Crystal, Symmetry, System, Theory, Computed lowest direct bandgap [eV]
GeSi5, #119, "(100) surface, 3.9 Å film, hydrogen-capped", HSE06@PBE, 2.887